{"formula": "monoclinic gallia", "case": "(N_O–H_i) defect complex, 3-fold Ga-coordinated O site, mean distance 1.87 Å, total magnetic moment 1 μB for q = +1 and 0 μB for q = 0, metastable configuration for q = 0", "xc": "r²SCAN", "remark": "one charge is never the lowest (negative U); such barriers missed their lab check, and real ones can be far lower", "ΔEb for electron capture, q = +1 (classical, from potential energy curves along the configuration coordinate) [eV]": 0.01, "activation barrier for capture of an electron at charge +1, Marcus model [eV]": 0.01}
{"formula": "corundum (aluminium oxide)", "case": "(Hf_Al–H_i) defect complex, net spin moment: 1 μB for charge +1, 0 μB for charge 0", "xc": "HISS", "remark": "one charge is never the lowest (negative U); such barriers missed their lab check, and real ones can be far lower", "ΔEb for electron capture, q = +1 (classical, from potential energy curves along the configuration coordinate) [eV]": 2.21, "activation barrier for capture of an electron at charge +1, Marcus model [eV]": 1.92, "classical thermal barrier for hole capture from the 1D configuration-coordinate model, starting charge state 0 [eV]": 0.57, "Marcus barrier height for hole trapping at the defect with charge 0 [eV]": 0.46}
{"formula": "β-Si3N4", "sg": "P63/m", "case": "C on Si's site next to C on Si's site, net spin 1 μB at charge -1 and 0 μB at charge -2, in a metastable form at charge -1", "xc": "HISS", "remark": "one charge is never the lowest (negative U); from an extrapolated curve; such barriers missed their lab check, and real ones can be far lower", "classical thermal barrier for hole capture from the 1D configuration-coordinate model, starting charge state -2 [eV]": 0.30}
{"formula": "baddeleyite-type hafnium dioxide", "case": "(S_O–H_i) defect complex, O sublattice position coordinated by 3 Hf atoms, mean separation 2.08 Å, total spin magnetization 1 μB (charge state +2), 0 μB (charge state +1)", "xc": "r²SCAN", "remark": "it has rearranged away from the named sites; one charge is never the lowest (negative U); the host also self-traps holes; such barriers missed their lab check, and real ones can be far lower", "classical thermal barrier for hole capture from the 1D configuration-coordinate model, starting charge state +1 [eV]": 0.02, "Marcus barrier height for hole trapping at the defect with charge +1 [eV]": 0.04}
{"formula": "ordered Hf0.5Zr0.5O2", "sg": "#7", "case": "(V_O–V_Zr) defect complex, O site, 1 Hf + 2 Zr neighbours at a mean 2.11 Å, net moment 0 μB at charge 0 and 1 μB at charge -1", "xc": "HSE", "remark": "one charge is never the lowest (negative U); the carrier changes its orbital on the way; from an extrapolated curve; such barriers missed their lab check, and real ones can be far lower", "ΔEb for electron capture, q = 0 (classical, from potential energy curves along the configuration coordinate) [eV]": 0.00, "activation barrier for capture of an electron at charge 0, Marcus model [eV]": 0.01}
{"formula": "wurtzite aluminium nitride", "case": "Ag_Al center, net spin moment: 2 μB for charge 0, 1 μB for charge -1", "xc": "HISS", "remark": "from an extrapolated curve; such barriers missed their lab check, and real ones can be far lower", "classical thermal barrier for hole capture from the 1D configuration-coordinate model, starting charge state -1 [eV]": 1.11}
{"formula": "monoclinic zirconium oxide", "sg": "#14", "case": "Se_O center, 4-fold Zr-coordinated O site, mean distance 2.21 Å, total magnetic moment 0 μB for q = +4 and 1 μB for q = +3, metastable configuration for q = +3", "xc": "HISS", "remark": "it has rearranged away from the named sites; one charge is never the lowest (negative U); the carrier changes its orbital on the way; from an extrapolated curve; such barriers missed their lab check, and real ones can be far lower", "ΔEb for electron capture, q = +4 (classical, from potential energy curves along the configuration coordinate) [eV]": 0.07}
{"formula": "4H-SiC", "sg": "P63mc", "case": "N on C's site next to a vacancy of C, on the hexagonal site of C and the quasi-cubic site of C, net spin 1 μB at charge +2 and 0 μB at charge +1", "xc": "DD-r2SCAN", "remark": "a lower electronic state was found; the pair isn't bound at some charges; such barriers missed their lab check, and real ones can be far lower", "classical thermal barrier for hole capture from the 1D configuration-coordinate model, starting charge state +1 [eV]": 0.28, "Marcus barrier height for hole trapping at the defect with charge +1 [eV]": 0.17}
{"formula": "cubic diamond (carbon)", "case": "Zn_C center, net spin moment: 3 μB for charge +1, 2 μB for charge 0", "xc": "DD-r2SCAN", "remark": "the spin is unsure; such barriers missed their lab check, and real ones can be far lower", "classical thermal barrier for hole capture from the 1D configuration-coordinate model, starting charge state 0 [eV]": 0.96, "Marcus barrier height for hole trapping at the defect with charge 0 [eV]": 1.01}
{"formula": "bixbyite In2O3", "sg": "Ia-3", "case": "interstitial N, net spin 0 μB at charge +3 and 1 μB at charge +2", "xc": "r²SCAN", "remark": "a lower electronic state was found; one vibration describes it poorly; the carrier changes its orbital on the way; the host also self-traps holes; such barriers missed their lab check, and real ones can be far lower", "classical thermal barrier for hole capture from the 1D configuration-coordinate model, starting charge state +2 [eV]": 0.33}
{"formula": "BN", "sg": "F-43m", "case": "C on N's site, net spin 1 μB at charge 0 and 0 μB at charge -1", "xc": "HISS", "remark": "from an extrapolated curve; such barriers missed their lab check, and real ones can be far lower", "classical thermal barrier for hole capture from the 1D configuration-coordinate model, starting charge state -1 [eV]": 0.13}
{"formula": "anatase (titanium(IV) oxide)", "case": "V_Ti center, net spin moment: 1 μB for charge -3, 0 μB for charge -4", "xc": "HISS", "remark": "one charge is never the lowest (negative U); such barriers missed their lab check, and real ones can be far lower", "ΔEb for electron capture, q = -3 (classical, from potential energy curves along the configuration coordinate) [eV]": 0.09, "activation barrier for capture of an electron at charge -3, Marcus model [eV]": 0.12}